Calculated properties

CdHgSeTe in P3m1, (11-20) surface, 4.5 Å film / DFT (PBEsol) / avg. NN distance r_NN: 2.609 angstrom / film thickness (nucleus to nucleus): 2.981 angstrom / separation of the closest pair of atoms: 2.557 angstrom
Ba4ZrTiSn2O12 in I4/mmm, #139 / DFT (PBEsol) (remark: doubtful) / harmonic mean of the directional hole effective masses: 1.359 mₑ
MgAl2S2Se2 in I41md, neutral Se interstitial, 28-atom cell, from the pure elements / DFT (PBEsol) / ΔE_f: 1.9 eV
ScAlN2 in P4/mmm, #123, (110) surface, 4.3 Å film / PET-OMat-S (machine-learned potential) / surface formation energy: 1.0 J/m2
In2AlP2Sb in Imm2, #44, neutral indium-on-aluminum antisite defect (In_Al), 30-atom cell / DFT-LDA / calculated maximum gap around the Fermi energy: 0.304 eV / calculated gap between the highest occupied and lowest unoccupied levels: 0.304 eV
CoWP in Pnma, (001) surface, 13.4 Å film / r2SCAN meta-GGA / density of states N(E) averaged over approximately E_F ± 0.2 eV: 0.619 states/eV per atom
α-NaH2N in Fddd, neutral N interstitial, 32-atom cell / AM05 / total spin magnetic moment of the cell: 1 μB / largest single-site spin moment (m_max): 0.139 μB
wurtzite GaN, (10-10) surface, 5.5 Å film / vdW-DF-cx / surface formation energy: 1.8 J/m2
CdZnSe2 in R3m, #160, (11-20) surface, 12.6 Å film / HSE06@PBE / E_vac − E_CBM: 4.2 eV
Pb3I5Cl, free-standing 2D crystal / MACE-MPA-0 (machine-learned potential) (remark: doubtful: the cell and its end members may not have kept one structure) / mixing enthalpy ΔH_mix with respect to PbI2 and PbCl2 in the same 2D structure: 0.344 meV atom⁻¹
GeSiO4 in Cmmm, (010) surface, 12.3 Å film / HSE06@PBE / E_vac − E_CBM: 4.9 eV
BiSbSeTe2 in C2/m, #12, free-standing 2D crystal, 2 layers / r2SCAN+D3(BJ)-ATM / calculated electronic band gap: 0.7 eV
Pt3NiSiGe3 in Pm, #6 / WC / density of states N(E) averaged over approximately E_F ± 0.4 eV: 0.295 states/eV per atom
AlGa3Sb4 in P-43m, #215 / PBE0 / calculated electronic band gap: 1.6 eV
HfNbC2 in P-6m2, (11-20) surface, 4.8 Å film / DFT (PBEsol) / E_vac − E_F: 3.8 eV
Y2Sc2InN5 in I4/mmm, #139 / PET-OMat-S (machine-learned potential) / Voigt–Reuss–Hill shear modulus: 112.0 GPa / Hill-averaged Young's modulus: 273.5 GPa / second-order elastic constant C11: 318.3 GPa / second-order elastic constant C12: 64.78 GPa / second-order elastic constant C13: 100.1 GPa / second-order elastic constant C33: 304.0 GPa